Simulation summary

Q: What does optB86b-vdW give for a bilayer of MoSSe (Se-Mo-S from the bottom) on MoSSe (S-Mo-Se from the bottom) in AbA AbA stacking (at -2% biaxial strain, sites lettered from the bottom, anions in capitals) (remark: not checked against measurements; sensitive to the choice of valence shells)?
A: The total energy relative to the AbA BcB configuration is 60.78 meV per unit cell and the vertical separation between the closest atomic planes of neighboring layers is 3.804 Å.